Simulation summary

iridium at the Σ17 (530)[001] symmetric tilt boundary of bcc Mo, substituting on the most open Mo site, one solute atom per 0.87 nm² / r²SCAN (remark: this method missed its lab check) / energy change on moving the solute from a substitutional site in bulk Mo to the segregation site -0.67 eV